compound & space group & case & expt. & functional & result \\
\hline
MgSiO3 post-perovskite & Cmcm & - & MgSiO3 (clinoenstatite): refractive index 1.66 (at 589 nm, single value) & HSE06+BSE & reflectance at 589 nm 8.759 %; refractive index at 589 nm 1.841 \\
tetragonal V4GaPb & P4/mmm & on the lattice of V4GaGe & - & r2SCAN & reflectance at 589 nm 52.35 %; refractive index at 589 nm 3.909; extinction coefficient at 589 nm 2.953; refractive index at 193 nm 1.612; extinction coefficient at 193 nm 2.351 \\
tetragonal YPd5Se & P4/mmm & -1.5% uniaxial strain along [001] & - & PBEsol & reflectance at 589 nm 54.48 %; refractive index at 589 nm 3.056; extinction coefficient at 589 nm 3.226; refractive index at 193 nm 1.436; extinction coefficient at 193 nm 1.732 \\
orthorhombic Hg3GeS2Se2 & Cmmm & - & - & PBEsol & reflectance at 589 nm 45.06 %; refractive index at 589 nm 3.886; refractive index at 193 nm 1.004; extinction coefficient at 193 nm 1.665 \\